| compound | space group | system | theory | remark | result |
|---|---|---|---|---|---|
| L12 TiPd3 | Pm-3m | +1.5% biaxial strain in the (111) plane, other dimensions held | r2SCAN+rVV10 | doubtful: the average over energy may be far from the value at the Fermi level itself, and can even change the other way | near-Fermi-level density of states (DOS, window half-width ≈ 0.2 eV) 0.526 states/eV per atom |
| Sn₃TeSe₈ | R3̄m, no. 166 | sheared by +2.25% between the [112̄0] and [0001] axes | HISS | doubtful | calculated lowest direct bandgap 1.357 eV |